## NiAl3 (Pmmm), Ga substituting for Al (next to 10 Al and 2 Ni), 1 in 24
optB88-vdW results
density of states within about 0.4 eV of the Fermi level: 0.375 states/eV per atom

## Mg$_3$Ag$_4$Al (I4/mmm)
r2SCAN+SOC results
density of states within about 0.4 eV of the Fermi level: 0.225 states/eV per atom

## Mg$_2$HfIn (P4/mmm), neutral $\mathrm{In_{i}}$ defect, 32-atom host supercell
HSE12s results
density of states within about 0.4 eV of the Fermi level: 0.320 states/eV per atom

## UFeGa5 (P4/mmm), neutral Ga vacancy (12-fold site), 28-atom cell
PBEsol results
density of states within about 0.4 eV of the Fermi level: 1.072 states/eV per atom
spin polarisation near the Fermi level: 30.33 %
net spin moment of the cell: 5.662 μB
largest spin moment on one atom: 1.501 μB

## Ag5In2Sn (Pmmm), neutral Ag vacancy (site 3 of 4), 32-atom cell
r2SCAN+SOC results
remark: doubtful: the k-mesh, or the interpolation on it, may be too coarse
density of states within about 0.4 eV of the Fermi level: 0.317 states/eV per atom

## Nb$_4$AlC$_2$P (P$\bar{6}$m2), $\mathrm{Hg_{Al}}$ defect, on 1 of 4 sublattice sites
PBEsol results
density of states within about 0.4 eV of the Fermi level: 0.383 states/eV per atom

## 1T-ZrTe$_2$, $\mathrm{Sr_{Zr}}$ defect, on 1 of 9 sublattice sites
HSE06 results
remark: doubtful
density of states within about 0.4 eV of the Fermi level: 0.226 states/eV per atom

## Ti$_5$ZnSb$_2$ (I4/mcm)
LDA results
density of states within about 0.4 eV of the Fermi level: 1.068 states/eV per atom

## CrPt2Ni (P4/mmm), W substituting for Cr, 25% W
PBEsol results
density of states within about 0.4 eV of the Fermi level: 0.993 states/eV per atom
spin polarisation near the Fermi level: 52.66 %
net spin moment of the cell: 9.169 μB
largest spin moment on one atom: 2.827 μB

## TaWSe$_3$Te (Imm2), neutral $\mathrm{Se_{Te}}$ defect, 24-atom host supercell
SG4 results
density of states within about 0.4 eV of the Fermi level: 0.429 states/eV per atom

## CoAlSi (F-43m), Ir substituting for Co, 1 in 8
r²SCAN results
density of states within about 0.4 eV of the Fermi level: 0.602 states/eV per atom

## V$_3$Mo (Fm$\bar{3}$m)
PBEsol results
density of states within about 0.4 eV of the Fermi level: 1.362 states/eV per atom

## Pd$_2$CuSn$_4$ (C2/m)
r2SCAN+D3(BJ)-ATM results
density of states within about 0.4 eV of the Fermi level: 0.357 states/eV per atom

## In$_3$Se$_4$ (R$\bar{3}$m), $\mathrm{Al_{In}}$ defect (3-fold site), on 1 of 12 sublattice sites
rVV10 results
density of states within about 0.4 eV of the Fermi level: 0.201 states/eV per atom

## SrCa$_2$MgAu$_4$ (R$\bar{3}$m), $\mathrm{Ag_{Mg}}$ defect, on 1 of 4 sublattice sites
AM05 results
density of states within about 0.4 eV of the Fermi level: 0.481 states/eV per atom

## SmRhSi3 (I4mm), Co substituting for Rh, 1 in 5
PBEsol results
density of states within about 0.4 eV of the Fermi level: 1.636 states/eV per atom
spin polarisation near the Fermi level: 81.58 %

## Nb$_2$S (C2/m)
HSE12s results
density of states within about 0.4 eV of the Fermi level: 0.451 states/eV per atom

## D024 TiPt$_3$ (P6$_3$/mmc), $\mathrm{Ga_{Pt}}$ defect (site 1 of 2), on 1 of 24 sublattice sites
HSE06 results
density of states within about 0.4 eV of the Fermi level: 0.376 states/eV per atom

## Ge$_3$Si$_6$C (Imm2)
PBEsol results
density of states within about 0.4 eV of the Fermi level: 0.097 states/eV per atom

## BaAg2CuF8 (I-4)
r²SCAN results
density of states within about 0.4 eV of the Fermi level: 0.242 states/eV per atom
spin polarisation near the Fermi level: 8.11 %
largest spin moment on one atom: 0.738 μB

## Hf4Co7Ge3Si3 (R3m), neutral Hf vacancy (12-fold site), 34-atom cell
PBEsol results
density of states within about 0.4 eV of the Fermi level: 0.484 states/eV per atom

## Ca$_2$Co$_3$O$_8$ (C2/m)
optB88-vdW results
density of states within about 0.4 eV of the Fermi level: 0.515 states/eV per atom
spin polarisation near the Fermi level: -60.51 %
largest spin moment on one atom: 0.703 μB

## Ge2Si5C5Sn2 (R3m), neutral Cu interstitial, 42-atom cell
r²SCAN results
density of states within about 0.4 eV of the Fermi level: 0.106 states/eV per atom

## Ti4WAl2C3 (R3m), neutral Ti vacancy (site 1 of 4), 40-atom cell
PBEsol results
density of states within about 0.4 eV of the Fermi level: 0.364 states/eV per atom